First-principles data

r²SCAN gives PtGaSn [F-43m] a density of 10.62 g/cm³, an E_hull (compound itself excluded from the hull) of -6 meV per atom, an E_coh of 4.47 eV per atom and a density of states at the Fermi level of 0.30 per eV per atom.
r2SCAN+rVV10 gives ordered PrTe0.5S0.5 [R3m] a density of 6.49 g/cm³, an E_hull (compound itself excluded from the hull) of -8 meV per atom and a density of states at the Fermi level of 0.09 per eV per atom.
r²SCAN predicts that HfZrTi2As2 [I4mm] has a density of 8.16 g/cm³, an E_hull (compound itself excluded from the hull) of 4 meV per atom, an E_coh of 5.57 eV per atom and a density of states at the Fermi level of 0.45 per eV per atom.
r²SCAN predicts that Co4Ga3Ge [Im-3m] has a density of 9.18 g/cm³, an E_hull (compound itself excluded from the hull) of 45 meV per atom, an E_coh of 4.02 eV per atom and a density of states at the Fermi level of 0.25 per eV per atom.
r2SCAN+rVV10 predicts that Sr2Cu2ThSe5 [C2/m] has a density of 6.26 g/cm³, an E_hull (compound itself excluded from the hull) of 7 meV per atom and an E_coh of 4.82 eV per atom.
r2SCAN+rVV10 predicts that stibnite Sb2S3 has a density of 4.57 g/cm³, an E_hull (compound itself excluded from the hull) of -68 meV per atom and an E_coh of 3.28 eV per atom. Experiment gives it a density of 4.64 g/cm³ (orthorhombic) and a cohesive energy of 3.12 eV per atom (heats of formation).
r2SCAN+rVV10 gives LiTa2Se4 [Pnnm] a density of 8.12 g/cm³, an E_hull (compound itself excluded from the hull) of -4 meV per atom, an E_coh of 5.25 eV per atom and a density of states at the Fermi level of 0.40 per eV per atom.
r²SCAN predicts that MgCd2Te3 [Cmc2_1] has a density of 5.03 g/cm³, an E_hull (compound itself excluded from the hull) of 4 meV per atom and an E_coh of 2.51 eV per atom.